ScP5O14 (space group Pnma, #62)
functional: Boltzmann equation in r2SCAN
share of the lattice thermal conductivity that is tunnelling between modes at 300 K by the Boltzmann equation in r2SCAN: 33.75 %
mean width of the phonons, as a share of their frequency, in r2SCAN at 300 K: 2.7 %

Cu5Cr2O10 (space group P-1)
functional: Boltzmann equation in r2SCAN+U
remark: without scattering by spins
ratio of the best direction's lattice thermal conductivity to the worst's at 300 K by the Boltzmann equation in r2SCAN+U: 1.90
lattice thermal conductivity in its worst direction at 300 K by the Boltzmann equation in r2SCAN+U: 2.11 W/(m K)
mean lattice thermal conductivity at 300 K by the Boltzmann equation in r2SCAN+U: 2.79 W/(m K)